Computed values

| Crystal | System | Theory | Remark | Result |
|---|---|---|---|---|
| vitreous InGaZnO₄ | reaction In-O + NH3 → In-NH2 + H-O of one molecule with one In-O bond, at one 2.12 Å bond picked for a low transition state, with the attacked In bonded to 6 O, and the leaving O to 1 Zn and 2 In at angles of 116° and 138° to the bond | transition-state theory on r²SCAN+rVV10 | not checked against measurements; a learned potential made the glass; other bonds change too; the search is unsure in glasses with a metal; no tunnelling or back reaction | base-10 logarithm of the per-bond reaction rate in s⁻¹ under equilibrium with the gas phase (p = 1 bar, T = 400 °C) -1.0; base-10 logarithm of the per-bond reaction rate in s⁻¹ under equilibrium with the gas phase (p = 1 bar, T = 900 °C) 1.4 |
| vitreous HfSiO₄ | reaction Si-O + H2S → Si-SH + H-O of one molecule with one Si-O bond, at one 1.61 Å bond picked for a low transition state and for a low product, with the attacked Si bonded to 4 O, and the leaving O to 1 Si and 1 Hf at an angle of 137° to the bond | transition-state theory on r²SCAN+rVV10 | not checked against measurements; a learned potential made the glass; other bonds change too; may be several orders of magnitude too high; the search is unsure in glasses with a metal; the highest of 2 saddles; the attacked bond doesn't fully break; a higher saddle may lie on the way; no tunnelling or back reaction | base-10 logarithm of the per-bond reaction rate in s⁻¹ under equilibrium with the gas phase (p = 1 bar, T = 25 °C) 2.9 |
| vitreous CaMgSi₂O₆ | reaction Si-O + NH3 → Si-NH2 + H-O of one molecule with one Si-O bond, at one 1.68 Å bond picked as typical, with the attacked Si bonded to 4 O, and the leaving O to 2 Si and 1 Mg at angles of 96° and 126° to the bond | transition-state theory on r²SCAN+rVV10 | not checked against measurements; a learned potential made the glass; other bonds change too; may be several orders of magnitude too high; the search is unsure in glasses with a metal; rough, as the saddle's unstable mode wasn't resolved; includes a lasting rearrangement of the glass; no tunnelling or back reaction | base-10 logarithm of the per-bond reaction rate in s⁻¹ under equilibrium with the gas phase (p = 1 bar, T = 25 °C) -29.1 |